HSE06+D3(BJ) predicts that a substitutional Bi impurity at the Te site (Bi_Te) (site 3 of 8) in trigonal HfZr2PtTe8 (P3m1, no. 156) (1-in-32 replacement) (remark: doubtful) has a density of states within about 0.4 eV of the Fermi level of 0.206 states/eV per atom.
r2SCAN gives the neutral As vacancy (V_As) (site 1 of 3) in rhombohedral In4Al2P3As3 (R3, no. 146) (calculated in a cell of 24 atoms) a calculated widest gap near the Fermi level of 0.409 eV and a calculated gap between filled and empty levels of 0.000 eV.
PBEsol gives the neutral P vacancy (V_P) in rhombohedral La2PTe (R-3m, no. 166) (calculated in a cell of 28 atoms) a density of states within about 0.4 eV of the Fermi level of 0.502 states/eV per atom.
SOGGA gives Te substituting for I (site 2 of 2) in K2NaYI6 (R3) (1 in 18) a net spin moment of the cell of 1.001 μB and a largest spin moment on one atom of 0.410 μB.